Calculated properties

compound & symmetry & lab value & functional & lattice constant a [Å] & unit-cell edge length c [Å] & calculated density [g/cc] & avg. NN distance rNN [Å] \\
\hline
rhombohedral BiFeO3 & R3c & a = 5.581, c = 13.876 Å (rhombohedral perovskite, 298 K), density = 8.31 g/cm³ (polycrystal, pycnometer) & DFT-PBE & 5.619 & 14.01 & 8.135 & 2.026 \\
Ir₆TiBaSi₄ & No. 191 & - & DFT-PBEsol & 5.536 & 7.323 & 12.39 & 2.535 \\